Computed values

According to DFT-PBEsol, LaAlSe2 [Pmn21, no. 31] (remark: doubtful) has an effective mass of electrons of 0.68 m_0.